Compound; Symmetry; Method; ΔEf [eV per atom]; measured
RuSi₂; Fm3̄m; OFR2; -0.21; RuSi2 (phase not stated): formation enthalpy = -16 kcal/mol (298 K)